DFT results

Formula & Case & Method & Remark & net Bader charge on the Si atom involved in the reaction at the transition state [e] & net Bader charge on the H atom involved in the reaction at the transition state [e] \\
\hline
amorphous SiO2 with a surface concentration of 1.4 free –OH sites/nm² & etch step (*O)3SiF + H2O(g) → (*O)2SiF(OH) + *OH (H2O breaking the Si-O back bond), at the Si that starts bonded to F at 1.58, O at 1.63, O at 1.63 and O at 1.65 Å, whose 1.65 Å bond breaks, 1.45 nm² cell & r²SCAN+rVV10 & one patch of a glass that a learned potential made; one site of one small amorphous model; the surface is metastable, as it has a lower form; charges from the smooth valence density & 3.25 & 0.70 \\